Task: estimate the r2SCAN result for Fe₂CoSn₃ in Cmmm.
Answer: G-modulus 50 GPa and Young's modulus E 127 GPa